Calculated properties

formula & space group & method & result \\
\hline
Sc₂Se₄Sn & Cmcm & r²SCAN + spin-orbit coupling & valence-band spin splitting 0.00 meV; α (VB spin splitting) 0.00 eV Å; SOC-induced conduction-band spin splitting 0.00 meV; conduction-band spin-splitting constant α 0.00 eV Å \\
GaNa₂Se₄Tl & I4̄2m & r²SCAN+rVV10 & energy above the hull (EAH) 19 meV per atom; cohesive energy of the solid 3.14 eV/atom; ρ_calc 5.47 g/cm3; ΔEf with SOC -0.827 eV/atom \\